Simulation summary

| compound | symmetry | theory | calculated electronic band gap [eV] |
|---|---|---|---|
| monoclinic Cd24Zn7TiO32 | Cm | HSE06 | 0.00 |